Computed values

SOGGA predicts that hexagonal Ga2ScB3N6 (space group P-62m, #189) (remark: doubtful: the result may owe much to the strain of another method's geometry) has a conduction-band effective mass of 0.44 mₑ.
r²SCAN predicts that rhombohedral BaTl2Se2O8 (space group R-3m, #166) has a conduction-band effective mass of 0.60 mₑ.